Calculated properties

NdRh₂P₂ (P4/nmm, tetragonal) by r2SCAN meta-GGA (remark: metallic, and in good metals electrons carry most of the heat) → electronic thermal conductivity by Wiedemann Franz at 300 K 15 W/(m K), bulk over shear modulus 2.30, longitudinal sound speed 5.67 km/s, transverse sound speed 2.98 km/s, mean sound speed 3.33 km/s, Debye temperature 389 K, minimum lattice thermal conductivity 1.0 W/(m K)